DFT-PBE run on tetragonal SnSi₄Ge₅ [I4̄m2, no. 119], -1.5% isotropic strain within the (001) plane finished: out-of-plane strain normal to (001) = 1.077 %